Simulation summary

formula & space group & functional & result \\
\hline
Li$_2$AgGe & R-3m & r2SCAN meta-GGA & theoretical energy gap 0.00 eV \\
ZrMnRh$_2$ & Fm-3m & r2SCAN meta-GGA & K$_0$ 178 GPa \\
Tl$_2$TcCl$_6$ & Fm-3m & r2SCAN meta-GGA & theoretical E$_g$ (direct) 2.14 eV \\
Na$_{13}$Ca$_2$U$_2$P$_3$ & R-3m & r2SCAN meta-GGA & maximum magnetic moment on an individual atom 2.16 μ_B; spontaneous magnetization 0.00 T; magnitude of the spin polarization at the Fermi level 0.0 %; energetic preference for ferromagnetism over the lowest-lying alternative ordering -24 meV per magnetic atom \\